Computed values

A Zn vacancy defect in B4 zinc(II) oxide (in the growth that favours it most) was studied in r²SCAN with HSE06 band edges (remark: further charges may be stable), where its defect formation energy at the valence band maximum (q = -2) equals 6.61 eV. An Al atom occupying a Mg lattice site in orthorhombic Mg2ZnO3 (magnesium zinc oxide) (space group Cmc21) (in the growth that favours it most) was studied in r²SCAN with HSE06 band edges, where its defect formation energy at the valence band maximum (q = +1) equals -3.12 eV and its defect formation energy at the valence band maximum (q = 0) equals 1.06 eV. Within r²SCAN with HSE06 band edges, antisite vanadium on the Zn sublattice in triclinic BiZn2VO6 (bismuth zinc vanadium oxide) (space group P-1) (site 2i at 0.28 0.39 0.67, in the growth that favours it most) is found to have a defect formation energy at the valence band maximum (q = +3) of -5.77 eV, a defect formation energy at the valence band maximum (q = +2) of -4.00 eV, a defect formation energy at the valence band maximum (q = +1) of -1.68 eV, a defect formation energy at the valence band maximum (q = 0) of 1.41 eV and a defect formation energy at the valence band maximum (q = -1) of 4.76 eV. Within r²SCAN+rVV10 with HSE06 band edges, a Mg atom occupying an In lattice site in chalcopyrite silver indium diselenide (space group I-42d) (in the growth that favours it most) is found to have a defect formation energy at the valence band maximum (q = +1) of 1.59 eV, a defect formation energy at the valence band maximum (q = 0) of 0.92 eV and a defect formation energy at the valence band maximum (q = -1) of 0.97 eV.